Computed values

According to hybrid DFT (HSE06), a neutral germanium vacancy (site 2 of 2) in YGe$_2$TaO$_8$ (I$\bar{4}$m2, #119) (supercell of 36 atoms) has a computed largest gap near E$_F$ of 3.882 eV and a computed highest occupied to lowest unoccupied eigenvalue gap of 3.882 eV.

At the DFT (r2SCAN) level, a selenium atom occupying a magnesium lattice site in MgO (Fm$\bar{3}$m, #225) (1 out of 27) shows a total magnetization of the cell of 2 Bohr magnetons and a highest spin moment of any atom of 0.690 Bohr magnetons.

According to HSE06+D3, CaO$_4$Cl$_2$ (Ccce, #68) has a computed min. direct gap of 4.695 eV.

According to DFT (r2SCAN), Ca$_2$TeCl$_2$ (P$\bar{3}$m1, #164) has an a of 4.491 angstrom and a cell parameter along the c axis of 8.083 angstrom.

According to DFT (PBEsol), Cs$_4$CdHgTe$_4$ (I222, #23) has an enthalpy of formation of -0.85 eV per atom.

According to DFT (PBEsol), a chromium atom occupying a palladium lattice site in cubic PdSe$_2$ (1 out of 8) has a DOS within ~0.4 eV of E$_F$ of 0.592 states/eV per atom, an electron spin polarization in an energy window around E$_F$ of -1.17 %, a total magnetization of the cell of 0.277 Bohr magnetons and a highest spin moment of any atom of 0.458 Bohr magnetons.

At the MS1 level, a (100)-oriented surface of TiCrN (P4/nmm, #129) (d$_{slab}$ = 5.9 Å) (remark: doubtful) shows a magnetization M of 0.33 μ_B/atom.

At the DFT (PBEsol) level, Rb$_2$MgMnF$_6$ (P4/mmm, #123) (remark: not the ground state) shows an isotropic shear modulus μ (Hill approximation) of 37.64 GPa, an E$_{VRH}$ of 96.12 GPa, an elastic stiffness constant C$_{11}$ of 122.2 GPa, an elastic stiffness constant C$_{12}$ of 47.41 GPa, an elastic stiffness constant C$_{13}$ of 45.84 GPa and an elastic stiffness constant C$_{33}$ of 123.8 GPa.

According to DFT (PBEsol), CaLi$_4$AsP (P2/m, #10) has a computed E$_g$ of 0.88 eV.

According to revPBE0, In$_7$AlAs$_8$ (Pmm2, #25) has a computed largest gap near E$_F$ of 1.208 eV and a computed highest occupied to lowest unoccupied eigenvalue gap of 1.208 eV.

At the vdW-DF2 level, the (010) surface of Tl5Cl3Br2 (C2/m) (6.6 Å film) (remark: doubtful: it includes the strain energy of another functional's geometry) shows a surface energy of 0.25 J/m2.

According to PET-OMAD-S (machine-learned potential), Sc$_3$RuPt$_2$ (P$\bar{3}$m1, #164) has a lowest zone-center optical phonon frequency (negative if imaginary) of 86.00 cm⁻¹.

At the DFT (PBEsol) level, Li$_3$LaAg$_2$Au$_2$ (C2/m, #12) shows an average distance d$_{avg}$ from Au to the 10 nearest atoms of 2.903 angstrom.

According to DFT (PBEsol), a (001)-oriented surface of Ba$_3$SnCl$_2$ (Immm, #71) (d$_{slab}$ = 13.7 Å) has a work function Φ of 1.67 eV.

At the PET-OMAD-S (machine-learned potential) level, K$_4$PdAs$_2$ (R$\bar{3}$m, #166) shows an isotropic shear modulus μ (Hill approximation) of 6.17 GPa, an E$_{VRH}$ of 16.46 GPa, an elastic stiffness constant C$_{11}$ of 25.98 GPa, an elastic stiffness constant C$_{12}$ of 12.71 GPa, an elastic stiffness constant C$_{13}$ of 9.80 GPa and an elastic stiffness constant C$_{33}$ of 32.33 GPa.

According to DFT (PBEsol), a (100)-oriented surface of HfNi$_2$Si$_2$ (I4/mmm, #139) (d$_{slab}$ = 5.6 Å) has a work function Φ of 4.66 eV.

At the optB88-vdW level, a (100)-oriented surface of FePd$_6$Zn$_5$ (C2/m, #12) (d$_{slab}$ = 19.6 Å) shows a DOS within ~0.2 eV of E$_F$ of 0.452 states/eV per atom, an electron spin polarization in an energy window around E$_F$ of -37.78 % and a highest spin moment of any atom of 3.152 Bohr magnetons.

According to DFT (PBEsol), the (100) surface of LaAg5Zn7 (C2) (9.1 Å film) has a surface energy of 1.16 J/m2.

According to hybrid DFT (HSE06), a (11$\bar{2}$0)-oriented surface of MoGeO$_2$ (R$\bar{3}$m, #166) (d$_{slab}$ = 5.6 Å) has a work function Φ of 4.33 eV.

At the DFT (r2SCAN) level, a zinc atom occupying a tin lattice site in Au$_3$In$_4$Sn$_2$ (P$\bar{3}$m1, #164) (1 out of 8) shows a DOS within ~0.4 eV of E$_F$ of 0.319 states/eV per atom.

At the DFT (LDA) level, a (311)-oriented surface of L12 AuCu$_3$ (Pm$\bar{3}$m, #221) (d$_{slab}$ = 6.7 Å) shows a DOS within ~0.2 eV of E$_F$ of 0.263 states/eV per atom.

At the DFT (LDA) level, CdZn$_2$STe$_2$ (P3m1, #156) shows an electron band mass of 0.07 m_0.

At the hybrid DFT (HSE06) level, N substituting for O in LaRu4Cu3O12 (Im-3) (1 in 24) (remark: doubtful: the cells may differ in a second way, such as a distortion that only some of them made, so their differences needn't come from the stated change) shows an energy of substitution of 1.66 eV.

According to hybrid DFT (HSE06), the (010) surface of CaMg3Zn (P21/m) (4.3 Å film) has a work function Φ of 3.14 eV.

According to DFT (r2SCAN), a (110)-oriented surface of TaW$_5$ (C2/m, #12) (d$_{slab}$ = 9.0 Å) has a mean nearest-neighbour (NN) spacing of 2.636 angstrom, an extent of the slab's atomic coordinates along the surface normal of 7.646 angstrom and a smallest interatomic separation of 2.558 angstrom.

At the DFT (PBEsol) level, the (100) surface of VRh2Pt (Ama2) (6.5 Å film) shows a surface energy of 2.49 J/m2.

According to DFT (PBEsol), a cadmium atom occupying a copper lattice site in Fe$_3$Rh$_4$Cu (P4/mmm, #123) (1 out of 4) has an a of 4.199 angstrom, a cell parameter along the c axis of 5.958 angstrom, an average distance from the dopant site to its 8 nearest neighbors of 2.648 angstrom and a lattice volume change on a per-atom basis of 1.887 %.

According to DFT (PBEsol), Rb8SeSTe2 (P2/m, monoclinic) has an isotropic shear modulus μ (Hill approximation) of 6.15 GPa, an E$_{VRH}$ of 16.18 GPa, a largest normal-mode wavenumber at the simulation cell's Brillouin-zone center of 149.3 cm⁻¹, a mixing enthalpy with respect to R$\bar{3}$m Rb$_4$SeTe and R$\bar{3}$m Rb$_4$STe of 0.573 meV/atom, a Hill-averaged Poisson ratio of 0.315 and a longitudinal sound speed in the polycrystalline material of 2.645 km/s.

At the r2SCAN+rVV10 level, an arsenic atom occupying a tin lattice site in Pt$_2$Zn$_3$Sn$_2$ (P6$_3$/mmc, #194) (1 out of 12) shows a DOS within ~0.4 eV of E$_F$ of 0.255 states/eV per atom.

According to DFT (PBEsol), a nitrogen atom occupying an oxygen lattice site (site 3 of 3) in Y$_2$V$_2$O$_7$ (C2/m, #12) (1 out of 21) has an energy of substitution of 3.06 eV.

According to DFT (PBEsol), a (100)-oriented surface of Ta$_6$Ru$_5$Rh (C2/m, #12) (d$_{slab}$ = 18.7 Å) has a DOS within ~0.2 eV of E$_F$ of 0.778 states/eV per atom.

According to DFT (r2SCAN), a (110)-oriented surface of Zr$_4$NbPd$_3$ (P4/mmm, #123) (d$_{slab}$ = 12.0 Å) has a work function Φ of 3.87 eV.